Cu [Fm-3m], cleavage through a sheet of Sn on Cu sites in the (111) plane, 9.04 Sn per nm² or 1 per 2 primitive cells of the plane, neutral cell, cut between atomic planes 2.06 Å apart by r²SCAN+rVV10 on r²SCAN geometries (remark: not checked against measurements; the guests by themselves already part the crystal) → relaxed cleavage energy (sum over both faces) 1.762 J/m²
cubic molybdenum (Mo) [Im-3m], cleavage fracture on a (100) plane decorated with Pb_Mo substitutional defects, 2.52 Pb atoms/nm² (1 per 4 primitive surface cells), charge-neutral supercell, cleaved between atomic layers 1.58 Å apart by RPBE on rescaled r²SCAN geometries (remark: not checked against measurements; may be of another magnetic state) → relaxed cleavage energy (sum over both faces) 4.29 J/m²